* MnRhCoSi [#216], (110) facet, d_slab = 8.1 Å: r²SCAN electron work function 4.6 eV
* Li2Ga2SeS3 [#5]: AM05 computed Eg 2.8 eV
* Co2HfSi2 [#139], Nb(Si), 1 out of 10: r²SCAN DOS within ~0.4 eV of EF 0.557 states/eV per atom
* Mg15AlPt8 [Imm2]: HSE DOS within ~0.4 eV of EF 0.279 states/eV per atom
* Mn4IrPt3Sn4 [#215]: PET-OMat-S (machine-learned potential) incompressibility 109 GPa
* Ba4Au2O [I4/mmm]: GGA-PBEsol ΔEf -1.1 eV per atom
* Ni5AgIn9 [#157]: AM05 DOS within ~0.4 eV of EF 0.311 states/eV per atom
* Na2AgTl3S6 [#12]: PET-MAD-S 1.6 (machine-learned potential) (remark: doubtful: the cell and its end members may not have kept one structure) energy relative to the composition-weighted average of AgTlS2 and NaTlS2 in their R-3m forms 6.791 meV per atom